DFT results

Calculations on the reaction O-H* + Ru(tmm)(CO)3 → O-Ru(CO)3(tmm·H)* (Ru(tmm)(CO)3 = tricarbonyl(trimethylenemethane)ruthenium) at a full inhibitor layer of (dimethylamino)trimethylsilane (bound by SiMe3(NMe2) + H* → SiC3H9* + C2H7N; 2.5 per nm²), less one molecule per cell, on SiO2(101) (α-cristobalite, 4.9 single SiOH/nm²) (slab cell with a surface area of 1.63 nm²) with r²SCAN+rVV10 yield a reacting H-C distance at the transition state of 1.79 Å, a reacting Ru-O distance at the transition state of 2.72 Å, a reacting O-H distance at the transition state of 1.00 Å and a reacting Ru-C distance at the transition state of 3.13 Å.